DFT results

| crystal | symmetry | method | result |
|---|---|---|---|
| LiSrAlF6 | P21/c | r2SCAN + spin-orbit coupling | energy separation of the spin-split valence bands 0.00 meV; valence-band spin-splitting constant 0.00 eV Å; CB spin splitting 0.00 meV; conduction band spin splitting parameter αc 0.00 eV Å |
| AuAsTe | Pca2_1 | r2SCAN+rVV10 | average volume per atom 26.0 Å^3/atom |
| Cs2Sc2PaTe6 | C2/m | r2SCAN+rVV10 | effective mass mn* for electrons 2° away from the a axis 0.94 m0; electron m* (∥ b) 1.3 m0; me* (2° from c*) 2.1 m0 |
| Rb4Ag3NpBr12 | Im-3m | r2SCAN+U | Ag 4d partial density of states at the Fermi level per eV per Ag atom 0.36; Np 6d partial density of states at the Fermi level per eV per Np atom 0.016; Np 5f partial density of states at the Fermi level per eV per Np atom 0.032; Br 4p partial density of states at the Fermi level per eV per Br atom 0.18 |
| Ca2Pd7Si4 | Pmn2_1 | r2SCAN | free-carrier plasma frequency 2.98 eV; square root of the mean-square Fermi velocity 4.15 ×10⁵ m/s; electrical resistivity times electron MFP 24.0 ×10⁻¹⁶ Ω m²; lowest Drude plasma frequency 2.23 eV; largest principal value of ωp 3.77 eV; figure of merit ρλ along the optimal transport axis 14.5 ×10⁻¹⁶ Ω m² |
| K2CuBr4 | P4/mmm | r2SCAN+rVV10 | in-plane electron effective mass m*ab 5.3 m0 |
| C4H9B5La2O15 | Cc | r2SCAN+rVV10 | effective hole mass along a direction tilted 19° from the normal to the a–b plane 9.9 m0; hole eff. mass (19° from a) 17 m0; b-axis hole mass mh,b 26 m0 |
| Sc2SbS | R3m | r2SCAN | mean Bader atomic volume of scandium 11.9 Å^3; mean Bader atomic volume of antimony 35.1 Å^3; mean Bader atomic volume of sulfur 26.7 Å^3 |